Mg<sub>2</sub>Y<sub>2</sub>LuIn in P-3m1, No. 164
functional: LDA
volume: 24.4 Å^3/atom

LiNbRhIn in F-43m
functional: r2SCAN
length of lattice vector a: 6.315 Å
crystallographic density D<sub>x</sub>: 8.378 g cm⁻³
mean nearest-neighbour distance: 2.734 Å